Computed values

Task: estimate the r2SCAN meta-GGA result for Y$_5$Sn$_3$S [P6$_3$/mcm].
Answer: electrons per atom (filled shells, S 3p) 4.6 and band centre from the Fermi level (filled shells, S 3p) -4.92 eV

Task: estimate the r2SCAN meta-GGA result for CrMnPtGa [F-43m].
Answer: electrons per atom (filled shells, Ga 4s) 1.2, band centre from the Fermi level (filled shells, Ga 4s) -7.62 eV, electrons per atom (filled shells, Ga 4p) 2.7 and band centre from the Fermi level (filled shells, Ga 4p) -4.04 eV

Task: estimate the r2SCAN meta-GGA result for Na$_6$VH$_8$ [Fm-3m].
Answer: electrons per atom (filled shells, V 3d) 3.9, band centre from the valence band top (filled shells, V 3d) -0.65 eV, electrons per atom (filled shells, H 1s) 1.5 and band centre from the valence band top (filled shells, H 1s) -2.99 eV

Task: estimate the r2SCAN meta-GGA result for Na$_6$CeO$_5$ [I4mm].
Answer: electrons per atom (filled shells, Ce 5d) 1.6, band centre from the valence band top (filled shells, Ce 5d) -1.87 eV, electrons per atom (filled shells, Ce 4f) 0.9, band centre from the valence band top (filled shells, Ce 4f) -0.75 eV, electrons per atom (filled shells, O 2p) 5.1 and band centre from the valence band top (filled shells, O 2p) -1.03 eV

Q: What does r2SCAN+U give for CoMn4O8 [C2/m]?
A: The electrons per atom (filled shells, Co 3d) is 7.2, the band centre from the Fermi level (filled shells, Co 3d) is -3.79 eV, the electrons per atom (filled shells, Mn 3d) is 4.9, the band centre from the Fermi level (filled shells, Mn 3d) is -5.07 eV, the electrons per atom (filled shells, O 2p) is 5.0 and the band centre from the Fermi level (filled shells, O 2p) is -4.99 eV.

Task: estimate the r2SCAN meta-GGA result for Tm$_2$NiSn$_6$ [Cmmm].
Answer: electrons per atom (filled shells, Sn 5p) 2.7 and band centre from the Fermi level (filled shells, Sn 5p) -3.16 eV

Q: What does r2SCAN+U give for Ba$_5$Nd$_8$Mn$_4$O$_{21}$ [I4/m]?
A: The electrons per atom (filled shells, O 2p) is 5.0 and the band centre from the valence band top (filled shells, O 2p) is -3.09 eV.

Task: estimate the r2SCAN+U result for Tl2CoNp3O12 [P-1].
Answer: electrons per atom (filled shells, Np 6d) 1.7, band centre from the valence band top (filled shells, Np 6d) -3.59 eV, electrons per atom (filled shells, Np 5f) 3.6, band centre from the valence band top (filled shells, Np 5f) -1.80 eV, electrons per atom (filled shells, O 2p) 4.5 and band centre from the valence band top (filled shells, O 2p) -2.47 eV